With r2SCAN+rVV10, we obtain for the etch step (*O)2Si(CH3)2 + HF(g) + NH3(g) → (*O)2SiF(CH3) + CH4(g) + NH3(g) (HF replacing CH3, with NH3 as the proton's relay) on amorphous SiO2 surface bearing 4.1 Si-CH3 groups per square nanometer (at the Si atom initially bonded to two O (1.64, 1.65 Å) and two C (1.84, 1.85 Å), 1.84 Å bond cleaved, 1.45 nm² surface cell) (remark: not checked against measurements; a better way to the gas may need less; may include the release of crowding strain; one patch of a glass that a learned potential made; one site of one small amorphous model) a desorption energy E_des of both gas-phase products of 0.43 eV.
Calculations on the etch step *Hf + *OH + HF(g) + H2O(g) → *Hf-F + H2O(g) + H2O(g) (HF turning OH into H2O, with H2O as the proton's relay) on hydroxylated monoclinic HfO2 (-111) surface with 2.3 terminal OH/nm² and 2.3 bridging OH/nm² (cell area 1.31 nm²) with HSE06-D3(BJ)//r2SCAN+rVV10 (remark: not checked against measurements; a better way to the gas may need less) yield a desorption energy of the two gaseous products together of 2.36 eV.